Calculated properties

ordered Ba0.5Sr0.25Ca0.25 [P4mm, tetragonal]
functional: AM05
mean atomic volume: 50.2 Å³ per atom

Al2Ga2In3P7 [I-4m2, tetragonal]
functional: DFT-LDA
electron band mass: 0.30 mₑ

KIBr2 [P63/mmc, hexagonal]
functional: DFT (PBEsol)
formation energy per atom: -1.09 eV per atom

ordered In0.25Al0.75P0.25Sb0.75 [R3m, rhombohedral]
functional: r2SCAN meta-GGA
mean atomic volume: 28.3 Å³ per atom

SnAs [P63/mmc, hexagonal]
functional: PET-OMAD-S (machine-learned potential)
mean atomic volume: 28.5 Å³ per atom

GaAl2AsBi2 [P3m1, trigonal]
functional: PET-OMat-S (machine-learned potential)
mean atomic volume: 30.2 Å³ per atom

TiNiPd2 [P4/mmm]
functional: DFT-LDA
remark: doubtful: it includes the strain energy of another functional's geometry
mixing energy relative to TiNi3 and TiPd3 in the Pm-3m structure: 31.92 meV per atom

ZrCu2P2 [P-3m1, trigonal]
functional: WC
formation energy per atom: -0.72 eV per atom

Rh3CaSiGe [P-6m2, hexagonal]
functional: r2SCAN meta-GGA
mean atomic volume: 16.6 Å³ per atom

hexagonal GaN
functional: r2SCAN meta-GGA
calculated minimum vertical band gap: 2.304 eV
measured: band gap = 3.45 eV (wurtzite, 298 K)

PtPd2ZrSc2 [Immm, orthorhombic]
functional: DFT (PBEsol)
remark: doubtful: the cell and its end members may not have kept one structure
mixing energy relative to Sc2ZrPt3 and Sc2ZrPd3 in the Immm structure: 10.61 meV per atom

Rh5Mg [R32, rhombohedral], biaxial ε∥ = +1.2%, (0001) plane
functional: r2SCAN meta-GGA
lowest Γ-point phonon frequency excluding acoustic modes (imaginary reported as negative): 91.79 cm^-1

IrRbCs2Cl6 [Fm-3m, cubic]
functional: r2SCAN meta-GGA
remark: doubtful: two programs disagree under PBEsol
hole effective mass mh* harmonically averaged over directions: 3.606 mₑ

AgK2NaO2 [I4/mmm, tetragonal]
functional: HSE12s
calculated minimum vertical band gap: 2.770 eV

AuV8 [I4/mmm, tetragonal]
functional: r2SCAN meta-GGA
mean density of states in a window of roughly ±0.2 eV centred on EF: 0.959 states/eV per atom

rhombohedral Sb [R-3m], -0.5% biaxial strain in the (11-20) plane
functional: r2SCAN+D3(BJ)-ATM
remark: doubtful: the k-mesh, or the interpolation on it, may be too coarse
mean density of states in a window of roughly ±0.2 eV centred on EF: 0.054 states/eV per atom

FeLaBa2O6 [Fm-3m, cubic], at the lattice parameters of Ba2ScFeO6
functional: LAK
magnetization M: 0.30 μB/atom

ordered Mg0.5Cd0.5SiP2 [I-4, tetragonal], biaxial ε∥ = -2.4%, (001) plane
functional: r2SCAN meta-GGA
mean atomic volume: 20.7 Å³ per atom

Cu2Te2S [C2/m]
functional: r2SCAN meta-GGA
formation energy per atom: -0.05 eV per atom

Al2Ga3InAs6 [Cm, monoclinic]
functional: DFT (PBEsol)
formation energy per atom: -0.32 eV per atom

GaAlCdSe3Te [P1, triclinic], +3% (100) biaxial strain, out-of-plane dimension fixed
functional: SOGGA
strain energy: 11.61 meV per atom
⟨σ∥⟩ (tension positive): 2.306 GPa

Cs2H2FI3 [Fmm2]
functional: ωB97X
mean atomic volume: 39.4 Å³ per atom

Si7Ge9 [P3m1], +0.8% uniaxial strain along [0001]
functional: r2SCAN meta-GGA
unit cell dimension a: 3.914 angstrom
unit cell dimension c: 26.09 angstrom
crystal density: 4.079 g cm⁻³
mean nearest-neighbor separation: 2.403 angstrom
min. Si–1NN distance: 2.379 angstrom
longest Si bond length in the first coordination shell: 2.429 angstrom

ScGaAlN3 [I4mm], +4.5% biaxial strain in the (110) plane
functional: DFT (PBEsol)
remark: without LO-TO splitting
ω_max(Γ): 650 cm^-1